| compound | case | functional | remark | result |
|---|---|---|---|---|
| Ru(0001) with hcp-site O at one-quarter-monolayer coverage in a (2×2) arrangement | band of the C-C stretch of CH bonded to two C and two Ru (mixed with the bend of CH bonded to two C and two Ru; C-C stretch of CH bonded to two C and Ru; one mode per cell) at the reacting site after the step RuCp2 → C10H9Ru* + H* (RuCp2 dissociates at a C-H bond of a ring), 1.0 nm² surface cell | rev-vdW-DF2 | the product may have lower forms | mean length of the bonds involved in the stretch 1.480 Å |
| hydroxylated α-cristobalite SiO$_{2}$(101) (single silanols, 4.9 OH/nm²) | band of the O-H stretch of weakly hydrogen-bonded OH bonded to Si (one mode per cell) at the reacting site before the step O-HfCl3* + tBuOH → O-HfCl2(OtBu)* + HCl (earlier: HfCl4 binds at O-H and loses Cl as HCl), 1.6 nm² surface cell | rev-vdW-DF2 | - | mean length of the bonds involved in the stretch 0.974 Å |
| β-Si3N4(0001) with 6.0 NH2 and 6.0 NH per nm² | band of the N-H stretch of weakly hydrogen-bonded NH bonded to two Si (one mode per cell) at the reacting site after the step Ru(dmbd)(CO)3 → Ru(dmbd)(CO)2* + CO (dmbd = 2,3-dimethylbutadiene), 1.5 nm² cell | DFT-PBEsol | the product may have lower forms | mean length of the bonds involved in the stretch 1.031 Å |
| bare Ir(111) | band of the symmetric Si-F stretch of F bonded to Si (one mode per cell) at the reacting site before the step F* + SiF3* → SiF4 (earlier: SiF4 dissociates at its bond to F), 1.0 nm² cell | DFT-PBEsol | - | mean length of the bonds involved in the stretch 1.603 Å |
| SH/H-terminated Ge(100)-(2×1) (one of each per dimer, all SH on the same side of the dimer row) | band of the S-H stretch of weakly hydrogen-bonded SH bonded to Ge (one mode per cell) at the reacting site after the step S-H* + SiMe3(NMe2) → S-SiMe3* + HNMe2, 1.3 nm² surface cell | rev-vdW-DF2 | the product may have lower forms | mean length of the bonds involved in the stretch 1.369 Å |
| H-passivated Si(100)-2×1 surface made up of H–Si–Si–H dimers | band of the C-C stretch of CH bonded to two C (mixed with the Si-C stretch of C bonded to two C and Si; bend of CH bonded to two C; the 4th highest in wavenumber of 4 such; one mode per cell) at the reacting site after the step Si-H* + SiPh(OMe)3 → Si-SiPh(OMe)2* + MeOH, 1.2 nm² surface cell | DFT-PBEsol | the product may have lower forms | mean length of the bonds involved in the stretch 1.401 Å |
| hydroxyl-terminated monoclinic HfO$_{2}$($\bar{1}$11) with 2.3 terminal and 2.3 bridged OH per nm² | band of the Hf-Cl stretch of Cl bonded to Hf (mixed with the skeletal bend at Hf bonded to two Cl and three O; 2 modes per cell) at the reacting site before the step (O)2HfCl2* + H2O → (O)2HfCl(OH)* + HCl (earlier: HfCl4 binds at O-H and loses Cl as HCl, then the grafted group loses Cl as HCl to another O-H), 1.3 nm² surface cell | r2SCAN+rVV10 | - | mean length of the bonds involved in the stretch 2.345 Å; bond-parallel Cartesian force constant k$_{∥}$ between the two bonded atoms 14.1 eV/Å² |
| hydroxylated α-Al$_{2}$O$_{3}$(0001) surface with 15.3 bridging OH groups per nm² | band of the O-H stretch of hydrogen-bonded OH bonded to Hf (one mode per cell) at the reacting site after the step O-H* + O-Hf(OH)3* → (O)2Hf(OH)2* + H2O (earlier: HfCl4 binds at O-H and loses Cl as HCl, then H2O replaces the grafted group's Cl with OH, releasing HCl (three times)), 1.4 nm² surface cell | r2SCAN+rVV10 | the product may have lower forms | mean length of the bonds involved in the stretch 0.966 Å; bond-parallel Cartesian force constant k$_{∥}$ between the two bonded atoms 47.7 eV/Å²; hydrogen-bonding distance r(H···O) 2.16 Å |
| ZnS(110) (B3 structure) with a partially dissociated H$_{2}$S layer (1:1 with surface Zn, one-third present as SH + H) | band of the symmetric Hf-Cl stretch of Cl bonded to Hf (mixed with the Zn-S stretch of SH bonded to Hf and Zn; one mode per cell) at the reacting site after the step S-H* + HfCl4 → S-HfCl3* + HCl, 1.2 nm² surface cell | r2SCAN+rVV10 | the product may have lower forms | mean length of the bonds involved in the stretch 2.356 Å; bond-parallel Cartesian force constant k$_{∥}$ between the two bonded atoms 11.0 eV/Å²; fraction of the band's vibrational character from the assigned motion 72 % |
| clean Al(111) | band of the Al-Cl stretch of Cl bonded to Al and Mo (mixed with the antisymmetric Mo-Cl stretch of Cl bonded to Al and Mo; Al-Mo stretch of Mo bonded to four Al and four Cl; 3 modes per cell) at the reacting site before the step MoCl4* → MoCl3* + Cl* (earlier: MoCl5 dissociates at its bond to Cl), 1.1 nm² surface cell | DFT-PBEsol | - | mean length of the bonds involved in the stretch 2.340 Å |
| bare a-InGaZnO$_{4}$ (amorphous InGaZnO$_{4}$) surface | band of the symmetric C-H stretch of CH3 bonded to two Zn (one mode per cell) at the reacting site after the step AlMe2* → AlMe* + Me* (earlier: AlMe3 monomer dissociates at its bond to Me), 1.2 nm² surface cell | rev-vdW-DF2 | one small patch, and a learned potential made the glass; the product may have lower forms | mean length of the bonds involved in the stretch 1.106 Å |
| clean Cu(111) | band of the symmetric Mo-Cl stretch of Cl bonded to Cu and Mo (one mode per cell) at the reacting site after the step MoOCl4 → MoOCl3* + Cl*, 0.9 nm² surface cell | rev-vdW-DF2 | the product may have lower forms | mean length of the bonds involved in the stretch 2.422 Å |